At the HSE level, C8H4Cl2CuN2S4 in C2/m, monoclinic shows a calculated smallest valence-to-conduction band separation at the same k-point of 0.95 eV.